Computed values

With GGA-PBEsol, we obtain for AsNbO4 (I41/a) a lowest optical phonon at the zone centre (negative if imaginary) of -166.2 cm⁻¹.
Calculations on LaFI2 (P63/mmc) with r2SCAN+D3(BJ) yield a lowest optical phonon at the zone centre (negative if imaginary) of 14.99 cm⁻¹.